Simulation summary

| crystal | symmetry | case | functional | remark | result |
|---|---|---|---|---|---|
| a-In-Ga-O (cation ratio In:Ga = 3:1) | - | In atom (bonded to 6 O; to 5 O without the defect; 2.82 Å from the defect) at interstitial H (charge -1; as a hydroxyl; nearest metals In at 2.6 Å, In at 2.8 Å, In at 2.8 Å, In at 2.9 Å and Ga at 3.0 Å) | HSE06 on r2SCAN geometries | such values missed their lab check, which had only other elements; a learned potential made the glass; the structure isn't a minimum in HSE06; it may ionize in a larger cell; metals trap two of the electrons, and in HSE06 such forms are almost never as stable as charge +1; includes a lasting rearrangement of the glass | indium-115 quadrupolar coupling C_Q -54 MHz |
| gas-phase reaction GeH3(vinyl) → GeH3 + vinyl | - | - | a collision-limit estimate on r2SCAN-D4//PBE0-D3(BJ) | not checked against measurements | maximum possible log10 k∞ at 200 °C, k∞ in s⁻¹ -17.9; maximum possible log10 k∞ at 300 °C, k∞ in s⁻¹ -11.6; maximum possible log10 k∞ at 400 °C, k∞ in s⁻¹ -7.1 |
| 2×1-reconstructed Si(100) slab with both atoms of every dimer singly H-terminated | - | O atom (in CH3O; bonded to C, and to Si of the surface) of reacted HCHO (turned into CH3O (with H from the slab, on Si)), coverage 0.85 per nm² | PBEsol ΔSCF on r2SCAN+rVV10 geometries | other products may be lower | binding energy E_b of the oxygen 1s level with respect to the vacuum level of the surface without adsorbates (calibrated to one measured line) 536.45 eV |
| 4H-SiC | P63mc | B on Si's site next to F on C's site, 4H polytype, charge +2, Cs symmetry, atom: the defect's F, with 3 Si as neighbours | r²SCAN | - | Einstein frequency along the stiffest axis (all other atoms fixed) 296 cm^-1; middle principal Einstein frequency of the atom with the rest of the lattice held fixed 238 cm^-1; ν̃_E (softest axis, all other atoms fixed) 221 cm^-1 |
| hydrogen-passivated (2×1) reconstruction of the silicon (001) surface, outside the reaction site | - | reaction SiH2Cl2(g) → SiH2Cl* + Cl* (dissociative adsorption) at neighbouring atoms of two dimers in one row (bare Ge and bare Ge), 2.36 nm² cell | transition-state theory on rev-vdW-DF2//r2SCAN+rVV10 | r2SCAN+rVV10 missed its lab check on barriers; a barrierless path may exist | log rate (base 10, s⁻¹ per free site) with the gas at 1 Torr as the initial state, at 400 °C 3.1; log rate (base 10, s⁻¹ per free site) with the gas at 1 Torr as the initial state, at 600 °C 2.8; log rate (base 10, s⁻¹ per free site) with the gas at 1 Torr as the initial state, at 800 °C 2.6; log rate (base 10, s⁻¹ per free site) with the gas at 1 Torr as the initial state, at 1000 °C 2.5; log10 of the rate constant in s⁻¹ from the adsorbed state at 400 °C 9.9; log10 of the rate constant in s⁻¹ from the adsorbed state at 600 °C 10.4 |
| the aqueous cleavage of the Si-Ge bond of SiF3-GeH3 (a cluster model of SiGe) by HF | - | 3 further explicit waters, etchant at 1 mol/L, associative path | PBE0-D3(BJ)/SMD//B3LYP-D4 | this method missed its lab check; a lower path may exist; ωB97M-V's barriers for Ge and SiGe are far above those from measured etch rates | ΔG‡(25 °C, largest rise from reactants or any earlier minimum) 92.6 kJ/mol; log10 k (Eyring, per bond, k in s⁻¹, 25 °C, 1 M etchant) -3.4 |
| Ru(0001) (clean surface) | - | reaction Ru(tmm)(CO)3 → C7H5O3Ru* + H* (by C-H scission; Ru(tmm)(CO)3 = tricarbonyl(trimethylenemethane)ruthenium) at a full inhibitor layer of butanal (bound by butanal → C4H7O* + ½ H2; 3.8 per nm²), 1.57 nm² cell | r2SCAN+rVV10 | the inhibitors move aside, over an unknown barrier | r‡(C–H) for the reacting atoms 1.50 Å; r‡(H–Ru) for the reacting atoms 1.66 Å; r‡(C–Ru) for the reacting atoms 2.32 Å |
| MgO | Fm-3m | interstitial Fe | r²SCAN | - | net atomic charge of Fe from Bader analysis, defect charge state +3 1.37 e; net atomic charge of Fe from Bader analysis, defect charge state +2 1.01 e; net atomic charge of Fe from Bader analysis, defect charge state +1 0.48 e; net atomic charge of Fe from Bader analysis, defect charge state 0 -0.13 e |
| clean monoclinic ZrO2(001) surface | - | etch step HBr(g) → Br (on 2 Zr) + H (on 1 O) (HBr splitting its H-Br bond, starting over Zr and O), 1.07 nm² cell | r2SCAN+rVV10 | not checked against measurements; no saddle was found; the surface is metastable, as it has a lower form | reaction barrier relative to the initial structure of the pathway 0.00 eV |
| a-HfO2 functionalized with OH at 6.7 groups/nm² | - | Hf atom (bonded to 3 N and 5 C, and to O of the surface) of intact adsorbed HfCp(NMe2)3, coverage 0.84 per nm² | PBEsol ΔSCF on r2SCAN+rVV10 geometries | its lab check passed, but had no case like this; one small patch, and a learned potential made the glass; its calibration, in a metal, may not carry over; at best metastable, as a reacted form is lower; a bond of the surface opens; less sure for a transition metal in a compound | binding energy E_b of the hafnium 4f7/2 level with respect to the vacuum level of the surface without adsorbates (calibrated to one measured line) 20.25 eV |
| amorphous multicomponent oxide with In, Ga and Zn cations in a mole ratio of 1:2:1 | - | O atom (neighbours Ga at 1.86 Å (which has 4 O), Zn at 1.99 Å (4 O), In at 2.24 Å (5 O)), defect-free, quenched sample 3, 1 eV broadening, energy scale calibrated to ZnO's measured peak | LAK with a full core hole on r2SCAN geometries | such values missed their lab check; a learned potential made the glass | rising-edge energy at 0.25 Mb in the O K-edge absorption spectrum 531.91 eV; intensity-weighted mean energy of the O K-edge absorption (528–548 eV) 538.04 eV; energy of the 1st of 2 peaks in the oxygen K-edge X-ray absorption spectrum 534.3 eV; O K-edge NEXAFS peak energy (2nd peak out of 2) 538.2 eV |
| ordered Hf0.5Zr0.5O2 | P21 | C interstitial, an ordered alloy | r2SCAN with HSE06 band edges | a lower state may be missing | most positive thermodynamically stable charge state 4 e; lowest thermodynamically stable charge state -2 e |